First-principles data

Within LDA on r2SCAN+rVV10 geometries, a freestanding rutile-type TiO2 (P42/mnm) nanosheet with (101) faces and a thickness of 6 cation layers (2×1 cell, with 5 HF taken up on each face per 50 Å² cell) (remark: not checked against measurements; these methods wrongly put other TiO2 phases below rutile) is found to have an energy relative to the bulk rutile (P42/mnm) phase and free HF at 0 K of -360.2 meV per cation.